Calculated properties

| formula | symmetry | case | theory | remark | result |
|---|---|---|---|---|---|
| La<sub>3</sub>Ni<sub>2</sub>Au | P4/mmm | - | MACE-MPA-0 (machine-learned potential) | - | E<sub>form</sub> -0.42 eV atom⁻¹ |
| Fr<sub>2</sub>WOCl<sub>5</sub> | I4mm | 8 GPa | HSE06 | - | volume 23.7 Å³/atom |
| Ti<sub>4</sub>GaSiC<sub>2</sub> | P-6m2 | - | LDA | - | E<sub>form</sub> -0.87 eV atom⁻¹ |
| Y<sub>2</sub>PdAg | Fm-3m | - | PBEsol | without LO-TO splitting | highest phonon wavenumber at q = 0 (without LO–TO splitting) 163 1/cm |